Calculated properties

Task: estimate the HSE06 result for Tl2PtF6 in Fm-3m.
Answer: theoretical least direct gap 4.44 eV, density 6.93 g/cm³ and energy above competing phases -102 meV/atom